When the reaction AsH3(g) → AsH2* + H* (dissociative adsorption; AsH2 goes to the Ga atom and H to the As atom) at two bonded surface atoms (bare Ga and bare As) on clean GaAs(110) surface (periodic surface cell, 1.35 nm²) is calculated with HSE06-D3(BJ)//r²SCAN+rVV10 (remark: not checked against measurements), the adsorption energy before reaction (negative if bound) is -0.84 eV and the product energy referenced to the separated reactants is -0.91 eV.

When gaseous TaCl4(OAc)⁻ (doublet, anion of: (acetato)tetrachlorotantalum) is calculated with ωB97X-D3(BJ), the energy of zero-point vibrations is 1.539 eV.

When the reaction of HF with GeH(OH)(SiH₃)₂ in water to give H₂ and GeF(OH)(SiH₃)₂ (1 M undissociated species in pure water, implicit solvent only) is calculated with ωB97M-V/SMD//B3LYP-D4 (remark: checked against only a few measurements; the continuum hydrates HF too weakly), the ΔG_rxn at 25 °C is -47.1 kJ mol⁻¹ and the change in electronic energy on reaction is -43.3 kJ mol⁻¹.

We ran r²SCAN + spin-orbit coupling + a Boltzmann size-effect model on PtCu₃ (space group No. 221) (monocrystalline, zero surface specularity, mean over crystallographic orientations) (remark: not checked against measurements; its bulk resistivity comes from a calculation that missed its lab check) and found that its electrical resistivity as a 5 nm thin film at 295 K is 12.5 micro-ohm cm, its electrical resistivity as a 10 nm thin film at 295 K is 8.60 micro-ohm cm, its electrical resistivity as a 20 nm thin film at 295 K is 6.40 micro-ohm cm and its electrical resistivity as a 50 nm thin film at 295 K is 4.96 micro-ohm cm.